According to DFT (r2SCAN), CaScCF (space group R-3m) has an E_f of -1.79 eV atom⁻¹.